First-principles data

- Zn$_2$SnO$_4$ (P$_{4122}$) doped with 3.1×10^21 cm^-3 Mo on Sn sites (25% substitution), periodic neutral impurities, r2SCAN lattice of the undoped host, spin-orbit coupling neglected: TASK on r2SCAN geometries (remark: not checked against measurements) calculated E$_C$ − E$_V$ of the undoped host 2.893 eV
- interstitial H in amorphous In-Ga oxide (In:Ga = 2:1), 180-atom sample no. 6: HSE06 + transition-state theory with r2SCAN prefactors (remark: a learned potential made the glass; the activation energy is too high, to judge by measurements) log10 of the defect diffusion coefficient in cm²/s for charge state +1 at 300 °C -13.2